[r²SCAN] Ta2MnFe (P4/mmm): N(EF) with SOC = 0.58 per eV per atom, binding energy per atom relative to free atoms (SOC included) = 5.81 eV atom⁻¹
[r²SCAN] Pt3Ga4 (C2/m): N(EF) with SOC = 0.34 per eV per atom
[r²SCAN+rVV10] Au2PoS (Cm): N(EF) with SOC = 0.15 per eV per atom
[r²SCAN] Pd2Ag3Au2 (C2/m): N(EF) with SOC = 0.29 per eV per atom
[r²SCAN] ScTa2C3 (Immm): N(EF) with SOC = 0.23 per eV per atom, binding energy per atom relative to free atoms (SOC included) = 7.81 eV atom⁻¹
[r²SCAN] YPt4Au (F-43m): N(EF) with SOC = 0.57 per eV per atom
[r²SCAN] Li2CeThSe4 (P2/m): N(EF) with SOC = 0.55 per eV per atom
[r²SCAN] NiSbAs (Pmn21): N(EF) with SOC = 0.43 per eV per atom
[r²SCAN] Ba3Ge2Bi (Pmc21): N(EF) with SOC = 0.41 per eV per atom
[r²SCAN] HfZrPd4Zn2 (P4/mmm): N(EF) with SOC = 0.54 per eV per atom
[r²SCAN] Zr6RhSb2 (P-62m): N(EF) with SOC = 0.63 per eV per atom
[r²SCAN] Zr2MoAu (P4/mmm): N(EF) with SOC = 0.78 per eV per atom
[r²SCAN] La2NiSn2 (C2/m): N(EF) with SOC = 0.58 per eV per atom
[r²SCAN] ScHf4Zr3 (Pmm2): N(EF) with SOC = 0.83 per eV per atom, binding energy per atom relative to free atoms (SOC included) = 5.59 eV atom⁻¹
[r²SCAN] TiTaW3 (Cm): N(EF) with SOC = 0.74 per eV per atom, binding energy per atom relative to free atoms (SOC included) = 7.04 eV atom⁻¹
[r²SCAN] LaIrPtIn5 (Imm2): N(EF) with SOC = 0.29 per eV per atom
[r²SCAN] Hf2TiNi2Pd2As4 (Pm): N(EF) with SOC = 0.13 per eV per atom
[r²SCAN+U] RaLa2Mn2O7 (I4/mmm): N(EF) with SOC = 0.08 per eV per atom
[r²SCAN] PrPtSn (P-62m): N(EF) with SOC = 0.29 per eV per atom
[r²SCAN+rVV10] ScGeTe3 (P21/m): N(EF) with SOC = 0.36 per eV per atom
[r²SCAN] Y2Pt4AgGa3 (P-4m2): N(EF) with SOC = 0.44 per eV per atom
[r²SCAN] Hf2GaN (R3m): N(EF) with SOC = 0.31 per eV per atom
[r²SCAN] TiSnS2 (R-3m): N(EF) with SOC = 0.57 per eV per atom
[r²SCAN+rVV10] Y3PtTe (P21/m): N(EF) with SOC = 0.60 per eV per atom
[r²SCAN] Mn2RhAuN (P4/mmm): N(EF) with SOC = 0.41 per eV per atom
[r²SCAN] ScTa4C5 (R-3m): N(EF) with SOC = 0.26 per eV per atom, binding energy per atom relative to free atoms (SOC included) = 7.97 eV atom⁻¹
[r²SCAN] full-Heusler Ni2HfSn (Fm-3m): N(EF) with SOC = 0.48 per eV per atom
[r²SCAN] BaSrPt4Sn2 (P-6m2): N(EF) with SOC = 0.45 per eV per atom
[r²SCAN] CaSc5Au6 (Immm): N(EF) with SOC = 0.64 per eV per atom
[r²SCAN] Cu2AgAu4 (Pbam): N(EF) with SOC = 0.31 per eV per atom
[r²SCAN+rVV10] Y4SnSe2S (Imma): N(EF) with SOC = 0.31 per eV per atom
[r²SCAN] Hf2NiPtCu2Al2 (P-4m2): N(EF) with SOC = 0.37 per eV per atom, binding energy per atom relative to free atoms (SOC included) = 5.24 eV atom⁻¹